Calculated properties

Task: estimate the LDA result for monolayer AlInSe2Te in the α-In2Se3 structure (bottom to top: Se-Al-Te-In-Se) (the polar form is the one with its fourfold metal below, in a form with sixfold metals and the middle anion off-centre, on its own relaxed lattice) (remark: not checked against measurements; rough, as the gap is nearly or fully closed; the gap closes away from the polar form, so it's sensitive to the k-mesh; the polar form is unstable).
Answer: energy relative to the polar form -187.93 meV per 5-atom cell

Q: What does r2SCAN+rVV10 give for an F atom (bonded to Si of the surface) of reacted WF6 (split into F5W (on N) and F (on Si)) on amorphous Si3N4 with surface densities of 4.3 F per nm² and 4.3 NH per nm² (surface coverage 0.86 nm⁻²) (remark: one small patch, and a learned potential made the glass; the surface is metastable, as it has a lower form; other products may be lower)?
A: The bond length F-Si (to the surface) is 1.60 Å and the height above the adsorbate-free surface's top heavy atom is -0.5 Å.

Q: What does HSE06 at r2SCAN's lattice give for Al on the Si site adjacent to a C self-interstitial in 4H-SiC (4H polytype, charge +3, Cs symmetry, local vibrational mode: the highest of 7 found about its light atoms, an asymmetric C-C-C stretch) (remark: further local modes may be missing)?
A: The harmonic wavenumber is 1740 cm-1.

Q: What does TASK on r2SCAN geometries give for germanium-doped diamond (Fd-3m, 0.781% of C sites substituted, 1.4×10²¹ cm⁻³) (periodic dopants in charge state q = 0, undoped lattice parameters from r2SCAN, w/o SOC) (remark: not checked against measurements)?
A: The dopant scattering potential for electrons (rms matrix element times cell volume, between states 0.88 Å⁻¹ apart and 0.00 eV from the band edge) is 11 eV Å³.

Q: What does r2SCAN + transition-state theory give for interstitial H in amorphous In2O3 (in cells of 150 atoms) (150-atom cell, configuration 6) (remark: a learned potential made the glass; the activation energy is too high, to judge by measurements on In-Ga-Zn oxides)?
A: The activation energy of the defect's diffusivity (charge +1, 100 to 400 °C) is 1.45 eV and the log10 of the diffusivity's Arrhenius prefactor in cm²/s (charge +1, 100 to 400 °C) is -0.8.

Q: What does LDA give for a bilayer of ZrSSe (S-Zr-Se from the bottom) on SnS2 in AbC AbC stacking (sites lettered from the bottom, anions in capitals, strained to a common lattice) (remark: not checked against measurements)?
A: The interlayer spacing between the facing atomic planes is 2.758 Å, the electrostatic potential step (vacuum above minus below) is 24.3 mV, the interlayer shear mode of rigid layers is 20.6 cm-1 and the interlayer breathing mode of rigid layers is 38.0 cm-1.

Q: What does optB88-vdW//rev-vdW-DF2 give for the surface step Al(CH3CH(CH2)CH3)Cl* → AlCl* + CH3CH(CH2)CH3* on ZrAl3(110) (D023 structure, Al-terminated) (remark: this method puts whole depositions too far uphill)?
A: The reaction energy (each species adsorbed separately) is 0.43 eV.

Q: What does HSE06 on r2SCAN geometries give for an O atom (bonded to 3 Ga; 3.52 Å from the defect) at an O vacancy holding one H (charge +1; as H on metal; the missing O was bonded to 3 Ga; nearest metals Ga at 1.7 Å, Ga at 2.1 Å, Ga at 3.0 Å, Ga at 3.0 Å and Zn at 3.1 Å) in amorphous gallium-zinc oxide (2:1 Ga:Zn) (remark: such values missed their lab check; a learned potential made the glass)?
A: The quadrupole coupling C_Q of ¹⁷O is 5.52 MHz.

Task: estimate the HSE result for Si on Cd's site in Mg3CdTe4 [P-43m] (an ordered alloy) (remark: a charge may not be stable).
Answer: lowest stable charge -1 e

Q: What does r2SCAN+rVV10 give for monoclinic (P21/c) ZrO2 with Zn on 6.25% of the cation sites and W on 6.25% of the cation sites (stress-free, one quasi-random Zr28Zn2W2O64 cell) (remark: not checked against measurements)?
A: The shortest edge of the pseudocubic cell is 5.109 Å, the middle edge of the pseudocubic cell is 5.209 Å and the longest edge of the pseudocubic cell is 5.271 Å.

Q: What does r²SCAN give for a Zn atom (neighbours O at 1.88, 1.92, 2.12 and 2.16 Å; nearest metal Ga at 3.04 Å; 2.79 Å from the defect) at interstitial H (charge +1; as a hydroxyl; nearest metals In at 2.5 Å, Zn at 2.5 Å, Zn at 2.8 Å, In at 2.9 Å and In at 3.0 Å) in amorphous In-Ga-Zn oxide (In:Ga:Zn = 3:2:1) (remark: not checked against measurements; a learned potential made the glass; without the cell's charged background, about 0.2 eV higher per unit of positive charge; with the core hole its sign may differ)?
A: The initial-state Zn 1s binding-energy shift (relative to its element's mean in the defect-free film) is 0.53 eV and the initial-state Zn 1s binding-energy shift (relative to the same atom without the defect) is 0.34 eV.

Task: estimate the PBEsol on HSE06 geometries result for Li on the Ga site adjacent to Si on the Ga site in hexagonal GaN (charge +1, spin 1, about C1 symmetry, nucleus: Ga with 4 N at 1.92 to 1.95 Å, 1.95 Å from the atom with the most spin).
Answer: quadrupole coupling eQVzz/h of ⁶⁹Ga 9.06 MHz and net spin on the atom (in its Voronoi cell) -0.002 electrons

Q: What does RPBE//rev-vdW-DF2 give for the reaction CCC* → C2* + C* on Al/Cu-terminated η2-CuAl(001) (axes b < c < a) (remark: not checked against measurements)?
A: The reaction energy (each species adsorbed separately) is -0.12 eV.

Task: estimate the rev-vdW-DF2 result for the elementary step NH3* → NH2* + H* on the Ru(10-15) surface precovered by 2.4 Me-amd nm⁻² (1.69 nm² cell, Me-amd: N,N'-dimethylacetamidinate) (remark: this method missed its lab check on clean surfaces' barriers; the clean surface's cell may differ in width).
Answer: energy of the transition state less that on the clean surface, both relative to the gas 0.70 eV

Q: What does DD-r2SCAN give for Pd on the Ga site in zinc-blende GaP [F-43m] (most stable configuration of each charge state) (remark: the spin is unsure; not checked against measurements)?
A: The relaxation volume (charge -1, Fermi level at the valence band top) is -1.0 Å³, the relaxation volume (charge -1, Fermi level at the conduction band bottom) is 1.8 Å³, the slope of the formation energy with tensile biaxial strain in the (001) plane (charge -1, Fermi level at the valence band top, minimum over orientations) is -34 meV/%, the slope of the formation energy with tensile biaxial strain in the (001) plane (charge -1, Fermi level at the valence band top, maximum over orientations) is 27 meV/%, the slope of the formation energy with tensile strain under uniaxial stress along [110] (charge -1, Fermi level at the valence band top, minimum over orientations) is -59 meV/% and the slope of the formation energy with tensile strain under uniaxial stress along [110] (charge -1, Fermi level at the valence band top, maximum over orientations) is 25 meV/%.

Q: What does PBEsol on HSE06 geometries give for Al on the Hf site adjacent to Nb on the Hf site in m-HfO2 (charge -1, spin 1/2, about C1 symmetry, nucleus: O with 1 Al at 2.10 Å, 2 Hf at 2.15 to 2.35 Å and 1 Nb at 2.24 Å, 2.24 Å from the atom with the most spin) (remark: the sign means little, as η is near 1)?
A: The quadrupole coupling eQVzz/h of ¹⁷O is 1.56 MHz.

Q: What does GGA-PBEsol give for the band of the O-H stretch of OH bonded to Si (one mode per cell) at the reacting site before the step Y-O-H* + HfCl4 → Y-O-HfCl3* + HCl (earlier: YCp3 binds at O-H and loses Cp as CpH, then H2O replaces the grafted group's Cp with OH, releasing CpH (twice)) on OH-terminated α-cristobalite SiO2(101) with 4.9 single Si-OH groups per nm² (cell area 1.6 nm²) (remark: not checked against measurements; one OH had gained or lost an atom beforehand, which the equation doesn't show)?
A: The infrared intensity (per cell, field normal to the surface) is 5.3 km/mol.

Task: estimate the HSE06 on r2SCAN+rVV10 geometries result for antipolar orthorhombic (Pbca) Hf0.5Zr0.5O2 with Ge on 6.25% of the cation sites and Ti on 6.25% of the cation sites (stress-free, one quasi-random Hf14Zr14Ge2Ti2O64 cell) (remark: not checked against measurements).
Answer: computed band gap (counting any defect levels) 4.45 eV

Q: What does rev-vdW-DF2//r2SCAN+rVV10 give for MoO2Cl2 adsorbed on fluorinated bixbyite Y2O3(111), with 9.3 F per nm² (coverage 0.52 per nm², intact) (remark: not checked against measurements; one of several forms of this termination)?
A: The adsorption energy (negative if bound) is -1.74 eV.

Q: What does LDA give for anatase TiO2:Sb,Li (3 Sb and 1 Li at Ti sites, 16-formula-unit cell) (lowest-energy configuration found, relaxed to zero stress, space group C2, parent anatase axes with a ≤ b, single domain at 0 K and constant strain) (remark: the same calculation in r2SCAN+rVV10 missed its lab check)?
A: The mean static permittivity is 29.0, the static permittivity along a is 33.6, the static permittivity along b is 33.6 and the static permittivity along c is 19.9.

Q: What does HSE give for a S antisite on the Zn site in sphalerite (ZnS) (most stable configuration of each charge state) (remark: not checked against measurements)?
A: The relaxation volume (charge +1, Fermi level at the valence band top) is 16.3 Å³, the relaxation volume (charge +1, Fermi level at the conduction band bottom) is 26.4 Å³, the slope of the formation energy with tensile biaxial strain in the (001) plane (charge +1, Fermi level at the valence band top, minimum over orientations) is -86 meV/%, the slope of the formation energy with tensile biaxial strain in the (001) plane (charge +1, Fermi level at the valence band top, maximum over orientations) is -17 meV/%, the slope of the formation energy with tensile strain under uniaxial stress along [110] (charge +1, Fermi level at the valence band top, minimum over orientations) is -50 meV/% and the slope of the formation energy with tensile strain under uniaxial stress along [110] (charge +1, Fermi level at the valence band top, maximum over orientations) is 33 meV/%.

Q: What does LDA give for V-doped rutile TiO2 (4 V on Ti sites and 1 Ti vacancy per 12 formula units) (most stable configuration found, cell and ions fully relaxed, P1 symmetry, ideal rutile axes (a ≤ b)) (remark: not checked against measurements; the cell is polar, so this may be a frozen ferroelectric's response; undoped rutile TiO2 comes out much too soft; includes local shifts around the defects)?
A: The ionic polarization from formal charges is 21.3 μC/cm².

Task: estimate the r²SCAN result for Re on the Ti site in tausonite (TiSrO3) (remark: the spin is unsure).
Answer: unpaired electrons (charge +3) 0.0, unpaired electrons (charge +2) 1, unpaired electrons (charge +1) 2, unpaired electrons (charge 0) 3, unpaired electrons (charge -3) 0.0 and local moment on the Re atom (charge +2, in its PAW sphere) 0.69 μB

Task: estimate the r2SCAN + transition-state theory with a kT/h prefactor result for an As dangling bond (backed by one As, one Ga and one In) near the interface of Al2O3 on As-terminated In0.5Ga0.5As(001) (1.3 Å into the In0.5Ga0.5As from interface 1, the upper As-terminated (001) face of In0.5Ga0.5As against Al2O3, total charge 0, reaction: among the atoms of As-H + HCl, a step that breaks As-H and As-H and forms H-H) (remark: one path at one site in one model; a more direct path may be much lower; not checked against measurements).
Answer: log10 of the zero-point-corrected forward rate per second (at 125 °C) -9.8, log10 of the zero-point-corrected forward rate per second (at 400 °C) -0.3, log10 of the zero-point-corrected reverse rate per second (at 125 °C) -0.5 and log10 of the zero-point-corrected reverse rate per second (at 400 °C) 5.2

Task: estimate the r2SCAN+rVV10 result for a surface Cu atom (bonded to H and 8 Cu; level with the adsorbate-free surface's top heavy atom; one of 6 alike) beside the adsorbed product of the step H2 → H* + H* (H2 dissociates at a bond to H) on adsorbate-free Cu (100) facet (surface coverage 0.99 nm⁻²) (remark: the product may have lower forms).
Answer: bond length Cu-H 1.87 Å, shortest bond length Cu-Cu 2.49 Å and longest bond length Cu-Cu 2.53 Å

Q: What does HSE give for niobium adatom on a free-standing trigonal-prismatic (2H) MoS2 monolayer (remark: the same atoms are lower as another defect; not checked against measurements)?
A: The formation energy when neutral (from bcc Nb) is 4.04 eV.

Task: estimate the LAK on r2SCAN geometries result for an O atom (bonded to 2 In and 1 Zn; 2.95 Å from the defect) at an O vacancy (charge +2; the missing O was bonded to 2 In, 1 Ga and 1 Zn; nearest metals Zn at 2.0 Å, Ga at 2.5 Å, In at 2.6 Å, In at 2.7 Å and Ga at 2.8 Å) in amorphous indium gallium zinc oxide with an atomic ratio of In:Ga:Zn = 2:1:2 (remark: such values missed their lab check; a learned potential made the glass).
Answer: quadrupole coupling C_Q of ¹⁷O 5.07 MHz

Q: What does HSE06 on r2SCAN geometries give for a Ga atom (bonded to 4 O; to 5 O without the defect; 2.96 Å from the defect) at an O vacancy holding two H (charge +2; as one H on metal and a hydroxyl; the missing O was bonded to 2 Ga and 1 Zn; nearest metals Ga at 1.5 Å, Zn at 2.4 Å, Ga at 2.5 Å, Zn at 3.1 Å and Zn at 3.3 Å) in amorphous gallium-zinc oxide (1:1 Ga:Zn) (remark: such values missed their lab check; a learned potential made the glass)?
A: The quadrupole coupling C_Q of ⁷¹Ga is -29.8 MHz.

Task: estimate the ωB97M-V/SMD//B3LYP-D4 result for the aqueous reaction HCl + Hf(OH)(OSiH3)3 → SiH3(OH) + HfCl(OH)(OSiH3)2 (undissociated molecules at 1 mol/L in pure water, no explicit solvent) (remark: checked against only a few measurements).
Answer: Gibbs energy of reaction at 25 °C -19.6 kJ/mol and electronic energy of reaction -23.9 kJ/mol

Q: What does ωB97X-D3(BJ) give for the bimolecular gas-phase exchange Al(C2H5)2F + Zn(C2H5)2 → Al(C2H5)3 + Zn(C2H5)F?
A: The Al-F distance (reacting bond in the first reactant) is 1.67 Å, the Al-F Mayer bond order (reacting bond in the first reactant) is 1.06, the Hirshfeld charge on the Al in the first reactant is 0.63 e, the Zn-C distance (reacting bond in the second reactant) is 1.96 Å, the Zn-C Mayer bond order (reacting bond in the second reactant) is 0.97 and the Hirshfeld charge on the Zn in the second reactant is 0.48 e.

Q: What does optB88-vdW//rev-vdW-DF2 give for Ta((CH3)3CN)(N(CH3)2) adsorbed on Al-terminated Al3Ta(110) precovered with 17.2 Al per nm² (surface cell area 1.4 nm²) (remark: the same calculation in rev-vdW-DF2 missed its lab check on clean surfaces; the surface itself rearranges)?
A: The formation energy (against Ta(s), CH4(g), NH3(g) and H2(g)) is 3.26 eV and the change in adsorption energy from the clean surface (positive if weaker) is 0.57 eV.

Task: estimate the B2GP-PLYP-D3(BJ)//ωB97X-D3(BJ) result for gaseous WO2 (name: tungsten dioxide) (remark: this method's mean absolute error is over its lab check's limit; spin-contaminated).
Answer: adiabatic electron affinity 1.96 eV